a-InGaZnO (In:Ga:Zn = 3:1:2), O atom (neighbours Zn at 1.83 Å (which has 3 O), Ga at 1.93 Å (5 O), In at 2.07 Å (5 O); 2.55 Å from the defect) at interstitial H (charge -1; as H on metal; nearest metals Zn at 1.7 Å, Ga at 1.8 Å, In at 2.6 Å, Ga at 3.2 Å and Zn at 3.2 Å) by DFT-r2SCAN (remark: not checked against measurements; a learned potential made the glass; usually not the lowest form at this charge; without the cell's charged background, about 0.2 eV higher per unit of positive charge; with the core hole its sign may differ) -> initial-state O 1s binding-energy shift (relative to its element's mean in the defect-free film) -0.73 eV, initial-state O 1s binding-energy shift (relative to the same atom without the defect) -0.57 eV
H-terminated Si(100)-(2×1), one H per dimer atom, with 5.1 HF per nm² adsorbed, reaction HF(g) → HF(surface, split or whole), lateral cell area of 1.18 nm² by RPBE//r²SCAN+rVV10 (remark: r2SCAN+rVV10 missed its lab check on metals; a rebuilt layer, which a real surface needn't reach) -> mean reaction energy (from zero up to this coverage) -1.01 eV, mean reaction energy (from 3.4 per nm² up to this coverage) -1.22 eV
Ta2Si (ditantalum silicide) (I4/mcm), vacancies created by randomly removing Ta atoms, 6.2 defects per 100 lattice sites, i.e. 9% of the Ta sublattice by LDA on PBEsol geometries -> density of states at the Fermi level 0.59 states/(eV atom)
hydroxylated α-Al2O3(0001), with 15.3 bridging OH per nm², reaction O-H* + GaMe3 → O-GaMe2* + CH4 (first ligand exchange), 1.37 nm² cell by transition-state theory on ωB97M-V//r²SCAN+rVV10 (remark: r2SCAN+rVV10 missed its lab check on barriers) -> log10 of the rate constant of crossing the barrier in s⁻¹ (from the adsorbed state, 100 °C) -2.9, log10 of the rate constant of crossing the barrier in s⁻¹ (from the adsorbed state, 200 °C) 0.4, log10 of the rate constant of crossing the barrier in s⁻¹ (from the adsorbed state, 300 °C) 2.6, log10 of the rate constant of crossing the barrier in s⁻¹ (from the adsorbed state, 400 °C) 4.2
the reaction SiI2CH2CHCH2* → CH2CHCH2* + SiI2* on Si-terminated IrSi(011) (axes b < a < c) by rev-vdW-DF2 (remark: this method missed its lab check) -> activation barrier from the adsorbed reactant 1.28 eV
monoclinic hafnium oxide (P2_1/c), defect pair of H in an interstitial position and H in an interstitial position, charge 0, C1 symmetry, local vibrational mode: the highest of 4, mainly a stretch of H-H by DFT-r2SCAN -> anharmonic fundamental wavenumber (along this mode alone) 4055 cm-1, anharmonic first-overtone wavenumber 7882 cm-1, anharmonic fundamental wavenumber (with D in place of both H) 2916 cm-1, anharmonic H/D wavenumber ratio 1.391, anharmonic change of the wavenumber (from the harmonic one) -5.3 %
low-density non-crystalline InGaZnO4 (mass density 5.24 g/cm³), In atom (bonded to 5 O at 2.07 to 2.14 Å), pristine, quenched model 4 by r²SCAN with semicore states (remark: such values missed their lab check, which had only other elements; a learned potential made the glass) -> quadrupole coupling C_Q of ¹¹⁵In 168 MHz
bare TiN(100), reaction [C4H7O]* + Ru(chd)(CO)3 → [C4H7O]Ru(chd)(CO)2* + CO (Ru(chd)(CO)3 = tricarbonyl(1,3-cyclohexadiene)ruthenium) at a full inhibitor layer of butanal (bound by butanal → C4H7O* + ½ H2; 5.6 per nm²), less one molecule per cell,, 1.78 nm² cell, gas at 10 Pa by transition-state theory on r²SCAN+rVV10 (remark: not checked against measurements; its electronic state is in doubt; with estimated vibrations) -> log10 of the net rate per site in s⁻¹, ignoring competing reactions (150 °C) -25.4, log10 of the net rate per site in s⁻¹, ignoring competing reactions (250 °C) -21.1, log10 of the net rate per site in s⁻¹, ignoring competing reactions (350 °C) -18.2
Ru(C2H4)F4/Ru(0001) by rev-vdW-DF2 (remark: some starts fell apart, so it may be short-lived) -> net Bader charge on the adsorbate -1.25 e, work function change on adsorption (one adsorbate per 1.02 nm²) -0.34 eV, highest harmonic wavenumber of the adsorbate 3137 cm-1
surface step SiH3OC(CH3)(CHC(CH3)(O))* → SiH2OC(CH3)(CHC(CH3)(O))* + H* on the Pt(111) surface by RPBE//rev-vdW-DF2 (remark: not checked against measurements; a lower, chelated state may have been missed) -> reaction energy (each species adsorbed separately) -1.69 eV
the first transition state in the aqueous cleavage of the Si-N bond of Si(NH2)3-N(CH3)2 (a cluster model of SiCN) by water (helped by H3PO4), 3 further explicit waters, etchant at 1 mol/L, associative path; at this point: Si-O forms and H transfer by B3LYP-D4/C-PCM -> Si-N distance (bond to the leaving group) 1.914 Å, magnitude of the imaginary frequency 125 cm-1, Si-O distance (forming bond) 2.395 Å, angle between the forming bond and the bond to the leaving group 172 degrees
a-InGaZnO (In:Ga:Zn = 2:1:1), Zn atom (bonded to 6 O at 2.01 to 2.22 Å), pristine, quenched model 2 by r²SCAN with semicore states (remark: such values missed their lab check; a learned potential made the glass) -> quadrupole coupling C_Q of ⁶⁷Zn 14.8 MHz
cleavage of the In–O bond by aqueous OH⁻ in the InF2(H2O)-OIn(OH)2(H2O) cluster model of In2O3, 3 additional explicit water molecules, 1 M etchant, hydrolysis by ωB97M-V/SMD//B3LYP-D4 (remark: this method missed its lab check; includes the metal's uptake of water; the metal may hold too few waters; forms with a further bridge, which can be much lower, were left out) -> Gibbs energy of the reactant complex relative to the separated reactants (25 °C) -97.4 kJ/mol, Gibbs energy of the transition state relative to the separated reactants (In-O breaks, 25 °C) -53.2 kJ/mol, Gibbs energy of the product complex relative to the separated reactants (25 °C) -61.1 kJ/mol
O vacancy in W(110)/a-HfO2/W(110) with Δn_O = +6.2 nm⁻², 7.9 angstrom from the electrode's outer atomic plane at interface no. 1, inside non-crystalline HfO2, bonding partners 3 Hf, 8.8×10¹³ per square centimetre by DFT-r2SCAN (remark: one site in one model; only metastable here; not checked against measurements) -> formation energy at the electrode's Fermi level (against O2 molecules) 6.42 eV, scavenging energy to move this site's O into the electrode (negative if favourable) (between the electrode's inner atoms) 6.49 eV, energy to move this site's O to the nearer interface (negative if favourable) 2.40 eV
gaseous SiHBr3 by PBE0-D3(BJ) -> Si-Br distance 2.20 Å, Si-H distance 1.47 Å
gaseous SF⁻, singlet, anion of: sulfur monofluoride by ωB97X-D3(BJ) -> Hirshfeld charge on the S atom -0.71 e, Hirshfeld charge on the F atom -0.29 e